Calculated properties

| crystal | symmetry | case | functional | remark | result |
|---|---|---|---|---|---|
| hydroxylated wurtzite ZnO(0001), with 5.6 bridging OH per nm² | - | N atom (in C3H10NOSn; bonded to 2 C and Sn, and to Zn of the surface) of the adsorbed product of the step O-SnMe(NMe2)2* + H2O → O-SnMe(NMe2)(OH)* + HNMe2 (earlier: SnMe(NMe2)3 binds at O-H and loses NMe2 as HNMe2), coverage 0.92 per nm² | PBEsol ΔSCF on r2SCAN+rVV10 geometries | not checked against measurements; the slab has an unscreened polarization field; the product may have lower forms | core-level N 1s binding-energy shift (relative to N bonded to 2 C and Sn in gaseous SnMe(NMe2)3) -1.46 eV |
| hydroxylated monoclinic ZrO2(-111), with 4.5 bridging OH per nm² | - | N atom (bonded to 2 C and Si) of intact adsorbed SiH(NMe2)3, coverage 0.75 per nm² | r2SCAN ΔSCF on r2SCAN+rVV10 geometries | not checked against measurements; a bond of the surface opens | core-level N 1s binding-energy shift (relative to N bonded to 2 C and Si in gaseous SiH(NMe2)3) 0.07 eV; initial-state part of the N 1s shift (relative to N bonded to 2 C and Si in gaseous SiH(NMe2)3) 0.94 eV; final-state (screening) part of the N 1s shift (relative to N bonded to 2 C and Si in gaseous SiH(NMe2)3) -0.87 eV |
| (0001) GaN capped with Al₂SiO₅ | - | N atom (bonded to 1 Si at 1.71 Å and 3 Ga at 2.00 to 2.13 Å; bonded to the added Si; 1.5 Å into the GaN from the interface at the Ga face (0001) of GaN) at a Ga dangling bond (backed by three N) with Si in place of the Ga (charge +2; 1.4 Å into the GaN from the interface at the Ga face (0001) of GaN) in a stack | PBEsol ΔSCF on HSE06 geometries | atoms' shifts narrowly missed their lab check; one small model of the interface | core-level N 1s binding-energy shift (relative to the same atom without the defect) 1.74 eV; initial-state part of the N 1s shift (relative to the same atom without the defect) 1.74 eV; final-state (screening) part of the N 1s shift (relative to the same atom without the defect) 0.00 eV |
| bare Ru(0001) surface | - | N atom (bonded to H and 2 C, and to Ru of the surface) of intact adsorbed HNEtMe, areal coverage of 0.99 per square nanometer | r2SCAN ΔSCF on r2SCAN+rVV10 geometries | not checked against measurements | core-level N 1s binding-energy shift (relative to N bonded to H and 2 C in gaseous HNEtMe, after adding the adsorbate-free surface's work function) 0.13 eV; initial-state part of the N 1s shift (relative to N bonded to H and 2 C in gaseous HNEtMe, after adding the adsorbate-free surface's work function) 3.14 eV; final-state (screening) part of the N 1s shift (relative to N bonded to H and 2 C in gaseous HNEtMe, after adding the adsorbate-free surface's work function) -3.01 eV |
| Al₀.₂₅Ga₀.₇₅N/Si₃N₄ heterostructure formed on the polar surfaces of Al₀.₂₅Ga₀.₇₅N | - | N atom (bonded to 2 Si at 1.74 to 1.75 Å and 1 Ga at 1.96 Å; 0.0 Å from the defect's centre; 1.3 Å into the amorphous Si3N4 from the interface at the metal face (0001) of Al0.25Ga0.75N) at an N dangling bond (backed by two Si and one Ga) (charge 0; spin moment 1 μB; 1.3 Å into the amorphous Si3N4 from the interface at the metal face (0001) of Al0.25Ga0.75N) in a stack | HSE06 ΔSCF | atoms' shifts narrowly missed their lab check; one small model of the interface; the mean of any spin-split line; the carrier is trapped on other atoms nearby | core-level N 1s binding-energy shift (relative to the same atom without the defect) -1.80 eV |
| bare Co(0001) | - | N atom (bonded to 3 F, and to Co of the surface) of intact adsorbed NF3, coverage 1.19 per nm² | r2SCAN ΔSCF on r2SCAN+rVV10 geometries | not checked against measurements; at best metastable, as a reacted form is lower | core-level N 1s binding-energy shift (relative to N bonded to 3 F in gaseous NF3, after adding the adsorbate-free surface's work function) -4.52 eV; initial-state part of the N 1s shift (relative to N bonded to 3 F in gaseous NF3, after adding the adsorbate-free surface's work function) 1.14 eV; final-state (screening) part of the N 1s shift (relative to N bonded to 3 F in gaseous NF3, after adding the adsorbate-free surface's work function) -5.66 eV |
| (0001) Al₀.₂₅Ga₀.₇₅N capped with Al₂O₃ | - | N atom (bonded to 2 Ga at 1.87 to 1.98 Å and 2 Al at 1.92 to 1.94 Å; 3.3 Å from the defect's centre; 4.1 Å into the Al0.25Ga0.75N from the interface at the Ga face (0001) of Al0.25Ga0.75N) at an N vacancy (charge +3; 4.0 Å into the Al0.25Ga0.75N from the interface at the Ga face (0001) of Al0.25Ga0.75N) in a stack | PBEsol ΔSCF on HSE06 geometries | atoms' shifts narrowly missed their lab check; one small model of the interface; the glass has partly ordered | core-level N 1s binding-energy shift (relative to the same atom without the defect) 1.28 eV; initial-state part of the N 1s shift (relative to the same atom without the defect) 1.43 eV; final-state (screening) part of the N 1s shift (relative to the same atom without the defect) -0.15 eV |
| bare Ge(100), with buckled dimers (p(2×2)) | - | N atom (in C8H24N4Ta; bonded to 2 C and Ta; N-C 1.45 to 1.46 Å, N-Ta 1.96 Å; one of 2 alike) of the adsorbed product of the step Ta(NMe2)5 → Ta(NMe2)4* + NMe2*, coverage 0.78 per nm² | HSE06 ΔSCF on r2SCAN+rVV10 geometries | not checked against measurements; the product may have lower forms | core-level N 1s binding-energy shift (relative to N bonded to 2 C and Ta in gaseous Ta(NMe2)5, a mean over 5 such atoms) 0.41 eV |
| bare Rh(111) | - | N atom (in CH3N; bonded to C, and to 3 Rh of the surface) of the adsorbed product of the step NMe2* → NMe* + CH3* (earlier: NMe2 is adsorbed alone), coverage 1.01 per nm² | PBEsol ΔSCF on r2SCAN+rVV10 geometries | not checked against measurements; the product may have lower forms | core-level N 1s binding-energy shift (relative to N bonded to H and 2 C in gaseous HNMe2, after adding the adsorbate-free surface's work function) -1.36 eV |
| amorphous InGaZnO₄ with 6.9 OH groups/nm² | - | N atom (in C4H13HfN2O; bonded to 2 C and Hf, and to Ga of the surface) of the adsorbed product of the step O-Hf(NMe2)3* + H2O → O-Hf(NMe2)2(OH)* + HNMe2 (earlier: Hf(NMe2)4 binds at O-H and loses NMe2 as HNMe2), areal coverage of 0.86 per square nanometer | HSE06 ΔSCF on r2SCAN+rVV10 geometries | not checked against measurements; one small patch, and a learned potential made the glass; the surface is metastable, as it has a lower form; the product may have lower forms | core-level N 1s binding-energy shift (relative to N bonded to 2 C and Hf in gaseous Hf(NMe2)4) 0.76 eV |
| clean (110)-oriented In₀.₅Ga₀.₅As surface | - | N atom (bonded to 2 C and Si) of intact adsorbed SiMe2(NMe2)2, areal coverage of 0.69 per square nanometer | PBEsol ΔSCF on r2SCAN+rVV10 geometries | not checked against measurements; the alloy is an ordered stand-in | core-level N 1s binding-energy shift (relative to N bonded to 2 C and Si in gaseous SiMe2(NMe2)2) -0.03 eV |
| wurtzite AlN | P63mc | Ge on Al's site next to Mg on Al's site, charge 0, atom: N with 1 Ge at 1.83 Å, 2 Al at 1.88 to 1.89 Å and 1 Mg at 2.05 Å, 1.8 Å from the defect | r2SCAN ΔSCF | such values missed their lab check | core-level N 1s binding-energy shift (relative to the perfect crystal) 0.18 eV; initial-state part of the N 1s shift (relative to the perfect crystal) 0.31 eV; final-state (screening) part of the N 1s shift (relative to the perfect crystal) -0.13 eV |
| fluorinated monoclinic HfO2(001), with 7.6 bridging F per nm² | - | N atom (bonded to N) of intact adsorbed N2O, coverage 0.95 per nm² | PBEsol ΔSCF on r2SCAN+rVV10 geometries | not checked against measurements; one of several forms of this termination; the surface is metastable, as it has a lower form; less sure, as electrons probably drifted into a level that the hole pulls down | core-level N 1s binding-energy shift (relative to N bonded to N in gaseous N2O) -0.53 eV |
| ordered Hf₀.₅Zr₀.₅O₂ | Pc | (N(O) + Sc(Hf)) complex, polar orthorhombic phase, Hf and Zr in alternate (001) planes, charge 0, on the O site with 2 Hf at 2.04 to 2.13 Å and 1 Zr at 2.17 Å, atom: N with 1 O at 1.52 Å, 1 Hf at 2.13 Å, 1 Sc at 2.21 Å and 2 Zr at 2.25 to 2.84 Å, part of the defect | HSE06 ΔSCF on r2SCAN geometries | such values missed their lab check | core-level N 1s binding-energy shift (relative to N on O's site at charge -1) 2.34 eV |
| clean (100)-oriented TiN surface | - | N atom (in C12H29N3Ta; bonded to 2 C and Ta) of the adsorbed product of the step Ta(NtBu)(NEt2)3 → Ta(NtBu)(NEt2)2* + NEt2*, areal coverage of 0.86 per square nanometer | PBEsol ΔSCF on r2SCAN+rVV10 geometries | not checked against measurements; the product may have lower forms; the hole is probably overscreened in this small cell | core-level N 1s binding-energy shift (relative to N bonded to 2 C and Ta in gaseous Ta(NtBu)(NEt2)3, after adding the adsorbate-free surface's work function) -0.86 eV |
| bare Cu(111) surface | - | N atom (bonded to O and Co, and to 2 Cu of the surface) of intact adsorbed Co(CO)3(NO), areal coverage of 1.14 per square nanometer | PBEsol ΔSCF on r2SCAN+rVV10 geometries | not checked against measurements | core-level N 1s binding-energy shift (relative to N bonded to O and Co in gaseous Co(CO)3(NO), after adding the adsorbate-free surface's work function) -4.91 eV |
| GaN/Si₃N₄ heterostructure formed on the polar surfaces of GaN | - | N atom (bonded to 2 Si at 1.65 to 1.66 Å with an angle of 142°; 3.3 Å from the defect's centre; 2.1 Å into the amorphous Si3N4 from the interface at the N face (000-1) of GaN) at an N vacancy (charge +1; 5.3 Å into the amorphous Si3N4 from the interface at the N face (000-1) of GaN) in a stack | HSE06 ΔSCF | atoms' shifts narrowly missed their lab check; one small model of the interface; includes a wider rearrangement of the stack; atoms move off their sites; a bond of the stack has broken | core-level N 1s binding-energy shift (relative to the same atom without the defect) -2.13 eV |
| cubic BN | - | point defect Fe(B), charge +1, atom: N with 3 B at 1.56 Å and 1 Fe at 1.74 Å, 1.7 Å from the defect | r2SCAN ΔSCF | such values missed their lab check | core-level N 1s binding-energy shift (relative to the perfect crystal) 0.67 eV; initial-state part of the N 1s shift (relative to the perfect crystal) 1.26 eV; final-state (screening) part of the N 1s shift (relative to the perfect crystal) -0.59 eV |
| Si₄O₅N₂ on (001) silicon | - | N atom (bonded to 3 Si at 1.72 to 1.77 Å; 3.3 Å from the defect's centre; 4.0 Å into the amorphous Si4O5N2 from the interface) at an N dangling bond (backed by two Si) with S in place of the N (charge 0; 4.0 Å into the amorphous Si4O5N2 from the interface) in a stack | HSE06 ΔSCF | atoms' shifts narrowly missed their lab check; one small model of the interface | core-level N 1s binding-energy shift (relative to the same atom without the defect) 0.13 eV |
| amorphous Al₂O₃ with 7.2 OH groups/nm² | - | N atom (bonded to 2 C and Zr, and to Al of the surface) of intact adsorbed Zr(NMe2)4, areal coverage of 0.45 per square nanometer | PBEsol ΔSCF on r2SCAN+rVV10 geometries | not checked against measurements; one small patch, and a learned potential made the glass; the surface is metastable, as it has a lower form; at best metastable, as a reacted form is lower | core-level N 1s binding-energy shift (relative to N bonded to 2 C and Zr in gaseous Zr(NMe2)4) 0.41 eV |
| Si2N2O on Si(001) | - | N atom (bonded to 3 Si at 1.69 to 1.79 Å; 4.5 Å from the defect's centre; 0.7 Å into the amorphous Si2N2O from the interface) at an N vacancy (charge -1; 3.2 Å into the amorphous Si2N2O from the interface) in a stack | PBEsol ΔSCF on HSE06 geometries | atoms' shifts narrowly missed their lab check; one small model of the interface | core-level N 1s binding-energy shift (relative to the same atom without the defect) -0.28 eV; initial-state part of the N 1s shift (relative to the same atom without the defect) -0.29 eV; final-state (screening) part of the N 1s shift (relative to the same atom without the defect) 0.01 eV |
| silanol-terminated SiO₂ (α-cristobalite, (101) face) with 4.9 single ≡Si–OH sites per nm² | - | N atom (in a molecule with no bond to the surface; bonded to 2 H and C; accepting an H bond from O, donating an H bond to O) of intact adsorbed ethylenediamine, areal coverage of 0.61 per square nanometer | r2SCAN ΔSCF on r2SCAN+rVV10 geometries | not checked against measurements | core-level N 1s binding-energy shift (relative to N bonded to 2 H and C in gaseous ethylenediamine, a mean over 2 such atoms) 0.37 eV; initial-state part of the N 1s shift (relative to N bonded to 2 H and C in gaseous ethylenediamine, a mean over 2 such atoms) 1.35 eV; final-state (screening) part of the N 1s shift (relative to N bonded to 2 H and C in gaseous ethylenediamine, a mean over 2 such atoms) -0.98 eV |
| amorphous SiO2 between TiN(001) electrodes with 1.7 more O per nm² | - | N atom (bonded to 4 Ti at 1.95 to 2.08 Å; 2.2 Å from the defect's centre; in the electrode's outer plane) at a Ti vacancy (in the electrode's outer plane) in a stack | LAK ΔSCF on r2SCAN geometries | atoms' shifts narrowly missed their lab check; one small model of the interface | core-level N 1s binding-energy shift (relative to the same atom without the defect) -0.68 eV |
| nitrided SiO2 on Si0.75Ge0.25(110) strained to Si | - | N atom (bonded to 3 Si at 1.72 to 1.75 Å; 0.0 Å from the defect's centre; 0.2 Å into the Si0.75Ge0.25 from the interface) at an N dangling bond (backed by two Si) (charge 0; spin moment 1 μB; 0.2 Å into the Si0.75Ge0.25 from the interface) in a stack | HSE06 ΔSCF | atoms' shifts narrowly missed their lab check; one small model of the interface; the mean of any spin-split line; the defect has rebonded away from its first site | core-level N 1s binding-energy shift (relative to the same atom without the defect) 0.08 eV |
| (0001) GaN capped with Al₂O₃ | - | N atom (bonded to 3 Ga at 1.83 to 1.85 Å; 2.2 Å from the defect's centre; 1.3 Å into the GaN from the interface at the Ga face (0001) of GaN) at a Ga vacancy (charge -3; 3.4 Å into the GaN from the interface at the Ga face (0001) of GaN) in a stack | r2SCAN ΔSCF on HSE06 geometries | atoms' shifts narrowly missed their lab check; one small model of the interface; the glass has partly ordered; includes a wider rearrangement of the stack | core-level N 1s binding-energy shift (relative to the mean line inside the GaN without the defect) -2.21 eV |
| bare Pd(111) surface | - | N atom (bonded to 2 C and Hf; one of 2 alike) of intact adsorbed Hf(NMe2)4, areal coverage of 0.95 per square nanometer | PBEsol ΔSCF on r2SCAN+rVV10 geometries | not checked against measurements | core-level N 1s binding-energy shift (relative to N bonded to 2 C and Hf in gaseous Hf(NMe2)4, after adding the adsorbate-free surface's work function) -0.08 eV |
| SiO₂/Si₃N₄ | - | N atom (bonded to 1 N at 1.45 Å and 2 Si at 1.69 to 1.73 Å; 2.6 Å from the defect's centre; 5.2 Å into the amorphous Si3N4 from the interface) at interstitial O (charge 0; 2.9 Å into the amorphous Si3N4 from the interface) in a stack | PBEsol ΔSCF on HSE06 geometries | atoms' shifts narrowly missed their lab check; one small model of the interface; atoms move off their sites | core-level N 1s binding-energy shift (relative to the same atom without the defect) 1.29 eV; initial-state part of the N 1s shift (relative to the same atom without the defect) 1.20 eV; final-state (screening) part of the N 1s shift (relative to the same atom without the defect) 0.09 eV |
| GaP (gallium phosphide) | - | (N(P) + Hᵢ) complex, charge -1, atom: N with 4 Ga at 1.99 to 2.09 Å, part of the defect | r2SCAN ΔSCF | such values missed their lab check; one k-point can split like atoms by about 0.3 eV | core-level N 1s binding-energy shift (relative to N on P's site at charge 0) -0.77 eV; initial-state part of the N 1s shift (relative to N on P's site at charge 0) -0.78 eV; final-state (screening) part of the N 1s shift (relative to N on P's site at charge 0) 0.01 eV |